LDA gives the (11-20) CoAuAgSn2 surface [#156] (8.7 Å film) a net magnetization of 0.07 μ_B/atom. r2SCAN gives the (100) CaCoMnGe2 surface [#119] (3.9 Å film) a net magnetization of 0.94 μ_B/atom.